crystal	symmetry	case	functional	remark	result
NbRhSi	Pnma, No. 62	neutral Nb_Rh, 24-atom supercell	TM	-	mean density of states in a window of roughly ±0.4 eV centred on EF 0.511 states/eV per atom
FeSi-type ruthenium monosilicide	P213, No. 198	Br_Si, site fraction 1/16	DFT (r2SCAN)	-	substitution energy 5.06 eV
Sn3Ge3Si10	Cm	-	hybrid DFT (HSE06)	-	calculated largest Eg near the Fermi energy 0.550 eV; calculated electronic gap between occupied and empty levels 0.550 eV
InAl5	P2/m, No. 10	-	DFT (PBEsol)	-	reflectivity R(λ = 589 nm) 93.01 %; n(589 nm) 0.906; imaginary part of the refractive index at 589 nm 6.945; n(193 nm) 0.109; imaginary part of the refractive index at 193 nm 2.179
Zr7C3N4	Cm	neutral Zr vacancy (site 1 of 7), 42-atom cell, from the pure elements	hybrid DFT (HSE06)	doubtful: it includes the strain energy of another functional's geometry	energy of formation 6.41 eV
IrPS3Se	P-1	-	r2SCAN+D3(BJ)	-	calculated largest Eg near the Fermi energy 1.552 eV; calculated electronic gap between occupied and empty levels 1.552 eV
IrAu2Zn5(100) surface	I4/mmm, No. 139	6.0 Å thick layer	SOGGA	doubtful: the cells may differ in a second way, such as a distortion that only some of them made, so their differences needn't come from the stated change	work function 4.58 eV
IrCu	-	(100) film, thickness ≈ 11 Å, indexed as {111} in the underlying cubic cell, Ag substituted for the outermost Cu	DFT (PBEsol)	-	mean distance to the closest neighbouring atom 2.564 Å; thickness between the outermost atoms 9.437 Å; distance from a substituted site to the nearest host atom in the film 2.672 Å